Simulation summary

| compound | space group | system | functional | result |
|---|---|---|---|---|
| RuRh5 | C2/m | (100) surface, 17.0 Å film | DFT (PBE) | DOS near E_F (about ±0.2 eV) 1.208 states/eV per atom |
| ZrTiTe4 | P2/m | sheet, 1 layer | PBE+D3(BJ) | electron work function 4.84 eV |
| KNa3I4 | Pm-3m | Te substituting for I (next to 6 Na), 1 in 16 | optB88-vdW | total magnetic moment per cell 1 Bohr magnetons; highest spin magnetic moment among all atomic sites 0.728 Bohr magnetons |
| Hf3TiSe8 | P2/m | neutral Hf interstitial, 24-atom cell | PBE+D3(BJ) | maximum change in position of a host atom 0.121 Å |